Calculated properties

Compound	Case	Functional	Remark	Result
zinc-blende gallium arsenide	point defect Pd_Ga, -1 charge state, spin-1, near-C_3v symmetry	DD-PBE0 on HSE06 geometries	the ground state is unsure; sensitive to the k-mesh	net spin on all the As atoms 1.07 electrons; net spin on all the Ga atoms 0.29 electrons; net spin on all the Pd atoms 0.63 electrons
h-boron nitride	V_B–C_B, using measured cell parameters, net charge -2	r²SCAN	such values missed their lab check, which had only other elements	initial-state B 1s binding-energy shift from the perfect crystal (one atom 2.1 Å from the defect's centre) -1.65 eV; initial-state B 1s binding-energy shift from the perfect crystal (one atom 2.2 Å from the defect's centre) -1.70 eV; initial-state B 1s binding-energy shift from the perfect crystal (one atom 2.5 Å from the defect's centre) -1.81 eV; initial-state B 1s binding-energy shift from the perfect crystal (one atom 2.6 Å from the defect's centre) -1.76 eV; initial-state B 1s binding-energy shift from the perfect crystal (one atom 2.8 Å from the defect's centre, the lower in value of 2 sorts there) -2.82 eV; initial-state B 1s binding-energy shift from the perfect crystal (one atom 2.8 Å from the defect's centre, the higher in value of 2 sorts there) -2.56 eV